Calculated properties

crystal & system & theory & remark & result \\
\hline
gas-phase proton-transfer reaction NbH₂F₃ + H₂ → NbH₃F₂ + HF & - & transition-state theory with Eckart tunneling on ωB97M-V//ωB97X-D3(BJ) & this method missed its lab check on rates & log10 rate constant (cm3 molecule-1 s-1, 100 °C, high-P limit) -28.9; log10 rate constant (cm3 molecule-1 s-1, 200 °C, high-P limit) -25.3; log10 rate constant (cm3 molecule-1 s-1, 300 °C, high-P limit) -23.0; log10 rate constant (cm3 molecule-1 s-1, 400 °C, high-P limit) -21.3 \\
gas-phase reaction of Nb(N(CH₃)₂)5 with Si₂H₆ to form Nb(N(CH₃)₂)4(SiH₃) and SiH₃N(CH₃)₂ & - & transition-state theory with Eckart tunneling on PBE0-D3(BJ)//ωB97X-D3(BJ) & not checked against measurements & log10 rate constant (cm3 molecule-1 s-1, 100 °C, high-P limit) -32.3; log10 rate constant (cm3 molecule-1 s-1, 200 °C, high-P limit) -29.0; log10 rate constant (cm3 molecule-1 s-1, 300 °C, high-P limit) -26.9; log10 rate constant (cm3 molecule-1 s-1, 400 °C, high-P limit) -25.4 \\
gas-phase abstraction Rh(EtCp)(chd) + CH3 → Rh(cyclo[C(CH2CH2)CHCHCHCH])(chd) + CH4 & chd: 1,3-cyclohexadiene & transition-state theory with Eckart tunneling on r²SCAN-D4//ωB97X-D3(BJ) & not checked against measurements & log10 rate constant (cm3 molecule-1 s-1, 100 °C, high-P limit) -18.5; log10 rate constant (cm3 molecule-1 s-1, 200 °C, high-P limit) -17.6; log10 rate constant (cm3 molecule-1 s-1, 300 °C, high-P limit) -17.0; log10 rate constant (cm3 molecule-1 s-1, 400 °C, high-P limit) -16.4 \\
gas-phase formation of CoClI and SiH₂ClI from CoCl₂ and SiH₂I₂ via ligand exchange & - & transition-state theory with Eckart tunneling on ωB97M-V//ωB97X-D3(BJ) & not checked against measurements & log10 rate constant (cm3 molecule-1 s-1, 100 °C, high-P limit) -16.6; log10 rate constant (cm3 molecule-1 s-1, 200 °C, high-P limit) -16.0; log10 rate constant (cm3 molecule-1 s-1, 300 °C, high-P limit) -15.7; log10 rate constant (cm3 molecule-1 s-1, 400 °C, high-P limit) -15.4 \\
the gas-phase protolysis Ru(EtCp)(dmpd) + HI → Ru(dmpd)I + EtCpH & EtCpH: 1-ethylcyclopentadiene, dmpd: 2,4-dimethylpentadienyl & transition-state theory with Eckart tunneling on PW6B95-D3(BJ)//ωB97X-D3(BJ) & the same calculation in ωB97M-V missed its lab check on rates; a structure keeps a stray imaginary mode; a lower saddle may exist & log10 rate constant (cm3 molecule-1 s-1, 100 °C, high-P limit) -34.4; log10 rate constant (cm3 molecule-1 s-1, 200 °C, high-P limit) -30.0; log10 rate constant (cm3 molecule-1 s-1, 300 °C, high-P limit) -27.1; log10 rate constant (cm3 molecule-1 s-1, 400 °C, high-P limit) -25.0 \\
the gas-phase ligand exchange TaH2F3 + SiH4 → TaH3F2 + SiH3F & - & transition-state theory with Eckart tunneling on r²SCAN-D4//ωB97X-D3(BJ) & not checked against measurements & log10 rate constant (cm3 molecule-1 s-1, 100 °C, high-P limit) -22.2; log10 rate constant (cm3 molecule-1 s-1, 200 °C, high-P limit) -20.3; log10 rate constant (cm3 molecule-1 s-1, 300 °C, high-P limit) -19.0; log10 rate constant (cm3 molecule-1 s-1, 400 °C, high-P limit) -18.1 \\
the gas-phase protolysis BBr2Cl + HCl → BBrCl2 + HBr & - & transition-state theory with Eckart tunneling on PW6B95-D3(BJ)//ωB97X-D3(BJ) & the same calculation in ωB97M-V missed its lab check on rates & log10 rate constant (cm3 molecule-1 s-1, 100 °C, high-P limit) -24.5; log10 rate constant (cm3 molecule-1 s-1, 200 °C, high-P limit) -22.1; log10 rate constant (cm3 molecule-1 s-1, 300 °C, high-P limit) -20.4; log10 rate constant (cm3 molecule-1 s-1, 400 °C, high-P limit) -19.3 \\
gas-phase proton-transfer reaction InCl₃ + CH₃SH → In(CH₃S)Cl₂ + HCl & - & transition-state theory with Eckart tunneling on r²SCAN-D4//ωB97X-D3(BJ) & the same calculation in ωB97M-V missed its lab check on rates & log10 rate constant (cm3 molecule-1 s-1, 100 °C, high-P limit) -12.2; log10 rate constant (cm3 molecule-1 s-1, 200 °C, high-P limit) -12.0; log10 rate constant (cm3 molecule-1 s-1, 300 °C, high-P limit) -12.2; log10 rate constant (cm3 molecule-1 s-1, 400 °C, high-P limit) -12.4 \\
gas-phase proton-transfer reaction SiI₂(CH₃)₂ + HI → SiI₃CH₃ + CH₄ & - & transition-state theory with Eckart tunneling on ωB97M-V//ωB97X-D3(BJ) & this method missed its lab check on rates & log10 rate constant (cm3 molecule-1 s-1, 100 °C, high-P limit) -40.6; log10 rate constant (cm3 molecule-1 s-1, 200 °C, high-P limit) -34.9; log10 rate constant (cm3 molecule-1 s-1, 300 °C, high-P limit) -31.1; log10 rate constant (cm3 molecule-1 s-1, 400 °C, high-P limit) -28.5 \\
gas-phase proton-transfer reaction BCl₂F + HF → BClF₂ + HCl & - & transition-state theory with Eckart tunneling on ωB97M-V//ωB97X-D3(BJ) & this method missed its lab check on rates & log10 rate constant (cm3 molecule-1 s-1, 100 °C, high-P limit) -20.2; log10 rate constant (cm3 molecule-1 s-1, 200 °C, high-P limit) -18.7; log10 rate constant (cm3 molecule-1 s-1, 300 °C, high-P limit) -17.6; log10 rate constant (cm3 molecule-1 s-1, 400 °C, high-P limit) -16.9 \\
Ta(N(CH₃)₂)5(g) + CH₃OH(g) → Ta(N(CH₃)₂)4(CH₃O)(g) + HN(CH₃)₂(g) & - & transition-state theory with Eckart tunneling on PBE0-D3(BJ)//ωB97X-D3(BJ) & the same calculation in ωB97M-V missed its lab check on rates; overstated, as the saddle lies below the reactants & log10 rate constant (cm3 molecule-1 s-1, 100 °C, high-P limit) -14.2; log10 rate constant (cm3 molecule-1 s-1, 200 °C, high-P limit) -14.5; log10 rate constant (cm3 molecule-1 s-1, 300 °C, high-P limit) -14.6; log10 rate constant (cm3 molecule-1 s-1, 400 °C, high-P limit) -14.7 \\
the gas-phase ligand exchange PtH(CH3)2Cp + AlH3 → PtH2(CH3)Cp + AlH2(CH3) & - & transition-state theory with Eckart tunneling on ωB97M-V//ωB97X-D3(BJ) & not checked against measurements & log10 rate constant (cm3 molecule-1 s-1, 100 °C, high-P limit) -19.3; log10 rate constant (cm3 molecule-1 s-1, 200 °C, high-P limit) -18.2; log10 rate constant (cm3 molecule-1 s-1, 300 °C, high-P limit) -17.5; log10 rate constant (cm3 molecule-1 s-1, 400 °C, high-P limit) -16.9 \\
the gas-phase reaction Hf(CH3O)(MeCp)2(CH3) + cyclo[CH2SiH2CH2SiH2] → Hf(CH2SiH2CH2SiH2(cyclo[CHCHCHCHC(CH3)]))(CH3O)(MeCp)(CH3) & second reactant: a molecular model of a carbosilane ring of two Si; surface modeled: a low-k organosilicate & transition-state theory with Eckart tunneling on ωB97M-V//ωB97X-D3(BJ) & not checked against measurements; another of the model's groups binds in the highest saddle, which may lie too low & log10 rate constant (cm3 molecule-1 s-1, 100 °C, high-P limit) -44.9; log10 rate constant (cm3 molecule-1 s-1, 200 °C, high-P limit) -38.8; log10 rate constant (cm3 molecule-1 s-1, 300 °C, high-P limit) -34.8; log10 rate constant (cm3 molecule-1 s-1, 400 °C, high-P limit) -32.0 \\
insertion CrO₂Cl₂(g) + SiF₂(g) → CrO₂(SiClF₂)Cl(g) & - & transition-state theory with Eckart tunneling on ωB97M-V//ωB97X-D3(BJ) & this method missed its lab check on rates; may be far slower at low pressure & log10 rate constant (cm3 molecule-1 s-1, 100 °C, high-P limit) -16.8; log10 rate constant (cm3 molecule-1 s-1, 200 °C, high-P limit) -16.3; log10 rate constant (cm3 molecule-1 s-1, 300 °C, high-P limit) -15.9; log10 rate constant (cm3 molecule-1 s-1, 400 °C, high-P limit) -15.6 \\
the gas-phase silylation Ta((CH3)3CN)(N(CH3)2)3 + SiH2Cl2 → Ta((CH3)3CN)(N(CH3)2)2(SiHCl2) + HN(CH3)2 & - & transition-state theory with Eckart tunneling on PW6B95-D3(BJ)//ωB97X-D3(BJ) & not checked against measurements & log10 rate constant (cm3 molecule-1 s-1, 100 °C, high-P limit) -26.8; log10 rate constant (cm3 molecule-1 s-1, 200 °C, high-P limit) -24.4; log10 rate constant (cm3 molecule-1 s-1, 300 °C, high-P limit) -22.8; log10 rate constant (cm3 molecule-1 s-1, 400 °C, high-P limit) -21.6 \\
gas-phase proton-transfer reaction SiHCl₃ + CH₃SH → SiHCl₂SCH₃ + HCl & - & transition-state theory with Eckart tunneling on CCSD(T)//ωB97X-D3(BJ) & the same calculation in ωB97M-V missed its lab check on rates & log10 rate constant (cm3 molecule-1 s-1, 100 °C, high-P limit) -31.8; log10 rate constant (cm3 molecule-1 s-1, 200 °C, high-P limit) -28.1; log10 rate constant (cm3 molecule-1 s-1, 300 °C, high-P limit) -25.7; log10 rate constant (cm3 molecule-1 s-1, 400 °C, high-P limit) -23.9 \\
silylation Ta((CH₃)₃CN)(N(CH₃)₂)3 + SiHCl₃ → Ta((CH₃)₃CN)(N(CH₃)₂)2(SiCl₃) + HN(CH₃)₂ in the gas phase & - & transition-state theory with Eckart tunneling on ωB97M-V//ωB97X-D3(BJ) & not checked against measurements; one step's saddle wasn't found in DFT & log10 rate constant (cm3 molecule-1 s-1, 100 °C, high-P limit) -22.7; log10 rate constant (cm3 molecule-1 s-1, 200 °C, high-P limit) -21.1; log10 rate constant (cm3 molecule-1 s-1, 300 °C, high-P limit) -20.0; log10 rate constant (cm3 molecule-1 s-1, 400 °C, high-P limit) -19.3 \\
gas-phase proton-transfer reaction WO₂(OH)Cl + H₂O → WO₂(OH)₂ + HCl & - & transition-state theory with Eckart tunneling on ωB97M-V//ωB97X-D3(BJ) & this method missed its lab check on rates & log10 rate constant (cm3 molecule-1 s-1, 100 °C, high-P limit) -19.4; log10 rate constant (cm3 molecule-1 s-1, 200 °C, high-P limit) -18.2; log10 rate constant (cm3 molecule-1 s-1, 300 °C, high-P limit) -17.4; log10 rate constant (cm3 molecule-1 s-1, 400 °C, high-P limit) -16.8 \\
gas-phase proton-transfer reaction SiH(CH₃)₂(OCH₃) + CH₃OH → SiH(CH₃)(OCH₃)₂ + CH₄ & - & transition-state theory with Eckart tunneling on r²SCAN-D4//ωB97X-D3(BJ) & the same calculation in ωB97M-V missed its lab check on rates & log10 rate constant (cm3 molecule-1 s-1, 100 °C, high-P limit) -35.0; log10 rate constant (cm3 molecule-1 s-1, 200 °C, high-P limit) -30.8; log10 rate constant (cm3 molecule-1 s-1, 300 °C, high-P limit) -28.0; log10 rate constant (cm3 molecule-1 s-1, 400 °C, high-P limit) -26.0 \\
gas-phase protolysis Sc(MeCp)3 + HI → Sc(MeCp)2I + MeCpH & MeCpH: 1-methylcyclopentadiene & transition-state theory with Eckart tunneling on PW6B95-D3(BJ)//ωB97X-D3(BJ) & the same calculation in ωB97M-V missed its lab check on rates & log10 rate constant (cm3 molecule-1 s-1, 100 °C, high-P limit) -14.9; log10 rate constant (cm3 molecule-1 s-1, 200 °C, high-P limit) -14.7; log10 rate constant (cm3 molecule-1 s-1, 300 °C, high-P limit) -14.5; log10 rate constant (cm3 molecule-1 s-1, 400 °C, high-P limit) -14.4 \\
gas-phase formation of TaH₃(CH₃O)₂ and AlH₂(CH₃O) from TaH₂(CH₃O)₃ and AlH₃ via ligand exchange & - & transition-state theory with Eckart tunneling on PW6B95-D3(BJ)//ωB97X-D3(BJ) & not checked against measurements; in ωB97M-V at 300 °C it's limited by collisions, so only an upper bound; overstated, as the saddle lies below the reactants; the pair may be trapped as a complex & log10 rate constant (cm3 molecule-1 s-1, 100 °C, high-P limit) -9.5; log10 rate constant (cm3 molecule-1 s-1, 200 °C, high-P limit) -9.4; log10 rate constant (cm3 molecule-1 s-1, 300 °C, high-P limit) -9.4; log10 rate constant (cm3 molecule-1 s-1, 400 °C, high-P limit) -9.3 \\
gas-phase formation of WH₄Cl₂ and SiH₃Cl from WH₃Cl₃ and SiH₄ via ligand exchange & - & transition-state theory with Eckart tunneling on PW6B95-D3(BJ)//ωB97X-D3(BJ) & not checked against measurements & log10 rate constant (cm3 molecule-1 s-1, 100 °C, high-P limit) -22.2; log10 rate constant (cm3 molecule-1 s-1, 200 °C, high-P limit) -20.3; log10 rate constant (cm3 molecule-1 s-1, 300 °C, high-P limit) -19.0; log10 rate constant (cm3 molecule-1 s-1, 400 °C, high-P limit) -18.1 \\
silyl-transfer reaction ZrCl₄ + Si₂Cl₆ → Zr(SiCl₃)Cl₃ + SiCl₄ in the gas phase & - & transition-state theory with Eckart tunneling on ωB97M-V//ωB97X-D3(BJ) & not checked against measurements & log10 rate constant (cm3 molecule-1 s-1, 100 °C, high-P limit) -40.3; log10 rate constant (cm3 molecule-1 s-1, 200 °C, high-P limit) -35.0; log10 rate constant (cm3 molecule-1 s-1, 300 °C, high-P limit) -31.5; log10 rate constant (cm3 molecule-1 s-1, 400 °C, high-P limit) -29.0 \\
the gas-phase ligand exchange MoO2(acac)2 + BH3 → MoH(O)2(acac) + BH2OC(CH3)(CHC(CH3)(O)) & acac: acetylacetonate & transition-state theory with Eckart tunneling on ωB97M-V//ωB97X-D3(BJ) (ωB97X-V for some structures) & not checked against measurements; overstated, as the saddle lies below the reactants & log10 rate constant (cm3 molecule-1 s-1, 100 °C, high-P limit) -12.5; log10 rate constant (cm3 molecule-1 s-1, 200 °C, high-P limit) -12.9; log10 rate constant (cm3 molecule-1 s-1, 300 °C, high-P limit) -13.1; log10 rate constant (cm3 molecule-1 s-1, 400 °C, high-P limit) -13.2 \\
the gas-phase protolysis Hf(CH3O)4 + HI → Hf(CH3O)3I + CH3OH & - & transition-state theory with Eckart tunneling on ωB97M-V//ωB97X-D3(BJ) & this method missed its lab check on rates; overstated, as the saddle lies below the reactants & log10 rate constant (cm3 molecule-1 s-1, 100 °C, high-P limit) -12.3; log10 rate constant (cm3 molecule-1 s-1, 200 °C, high-P limit) -12.5; log10 rate constant (cm3 molecule-1 s-1, 300 °C, high-P limit) -12.6; log10 rate constant (cm3 molecule-1 s-1, 400 °C, high-P limit) -12.6 \\
vapor-phase conversion of Ru(PF₃)₄ into RuHCl(PF₃)₄ via HCl oxidative addition & - & transition-state theory with Eckart tunneling on ωB97M-V//ωB97X-D3(BJ) & this method missed its lab check on rates; overstated, as the saddle lies below the reactants; may be far slower at low pressure & log10 rate constant (cm3 molecule-1 s-1, 100 °C, high-P limit) -9.4; log10 rate constant (cm3 molecule-1 s-1, 200 °C, high-P limit) -9.4; log10 rate constant (cm3 molecule-1 s-1, 300 °C, high-P limit) -9.7; log10 rate constant (cm3 molecule-1 s-1, 400 °C, high-P limit) -10.1 \\
abstraction reaction NH₂ + Pt(acac)2 → NH₃ + Pt(CH₃C(O)CHC(CH₂)O)(acac) (gas phase) & acac: acetylacetonate & transition-state theory with Eckart tunneling on PBE0-D3(BJ)//ωB97X-D3(BJ) & not checked against measurements & log10 rate constant (cm3 molecule-1 s-1, 100 °C, high-P limit) -13.9; log10 rate constant (cm3 molecule-1 s-1, 200 °C, high-P limit) -13.7; log10 rate constant (cm3 molecule-1 s-1, 300 °C, high-P limit) -13.5; log10 rate constant (cm3 molecule-1 s-1, 400 °C, high-P limit) -13.4 \\
gas-phase proton-transfer reaction Ta(CH₃)₃Cl₂ + HBr → Ta(CH₃)₂BrCl₂ + CH₄ & - & transition-state theory with Eckart tunneling on PW6B95-D3(BJ)//ωB97X-D3(BJ) & the same calculation in ωB97M-V missed its lab check on rates & log10 rate constant (cm3 molecule-1 s-1, 100 °C, high-P limit) -17.7; log10 rate constant (cm3 molecule-1 s-1, 200 °C, high-P limit) -16.8; log10 rate constant (cm3 molecule-1 s-1, 300 °C, high-P limit) -16.2; log10 rate constant (cm3 molecule-1 s-1, 400 °C, high-P limit) -15.7 \\
gas-phase oxygen transfer Rh(hfac)(CO)2 + N2O → RhO(hfac)(CO)2 + N2 & hfac: hexafluoroacetylacetonate & transition-state theory with Eckart tunneling on PW6B95-D3(BJ)//ωB97X-D3(BJ) & the same calculation in ωB97M-V missed its lab check on rates; needs a change of spin, so may be far slower; a path in another spin may be far faster; a far lower saddle may exist & log₁₀ k∞ at 100 °C (triplet PES, k∞ in cm³ molec⁻¹ s⁻¹) -45.8; log₁₀ k∞ at 200 °C (triplet PES, k∞ in cm³ molec⁻¹ s⁻¹) -38.8; log₁₀ k∞ at 300 °C (triplet PES, k∞ in cm³ molec⁻¹ s⁻¹) -34.3; log₁₀ k∞ at 400 °C (triplet PES, k∞ in cm³ molec⁻¹ s⁻¹) -31.0 \\
the gas-phase ligand exchange NbF5 + SiCl(CH3)3 → NbClF4 + SiF(CH3)3 & - & transition-state theory with Eckart tunneling on PW6B95-D3(BJ)//ωB97X-D3(BJ) & not checked against measurements & log10 rate constant (cm3 molecule-1 s-1, 100 °C, high-P limit) -20.5; log10 rate constant (cm3 molecule-1 s-1, 200 °C, high-P limit) -19.2; log10 rate constant (cm3 molecule-1 s-1, 300 °C, high-P limit) -18.4; log10 rate constant (cm3 molecule-1 s-1, 400 °C, high-P limit) -17.8 \\
gas-phase proton-transfer reaction SiCl₂F₂ + HF → SiClF₃ + HCl & - & transition-state theory with Eckart tunneling on r²SCAN-D4//ωB97X-D3(BJ) & the same calculation in ωB97M-V missed its lab check on rates & log10 rate constant (cm3 molecule-1 s-1, 100 °C, high-P limit) -25.3; log10 rate constant (cm3 molecule-1 s-1, 200 °C, high-P limit) -22.7; log10 rate constant (cm3 molecule-1 s-1, 300 °C, high-P limit) -21.0; log10 rate constant (cm3 molecule-1 s-1, 400 °C, high-P limit) -19.8 \\
gas-phase protolysis Ti(N(CH3)2)3Cp + CH3OH → Ti(N(CH3)2)2(CH3O)Cp + HN(CH3)2 & - & transition-state theory with Eckart tunneling on ωB97M-V//ωB97X-D3(BJ) & this method missed its lab check on rates & log10 rate constant (cm3 molecule-1 s-1, 100 °C, high-P limit) -19.0; log10 rate constant (cm3 molecule-1 s-1, 200 °C, high-P limit) -18.4; log10 rate constant (cm3 molecule-1 s-1, 300 °C, high-P limit) -17.9; log10 rate constant (cm3 molecule-1 s-1, 400 °C, high-P limit) -17.5 \\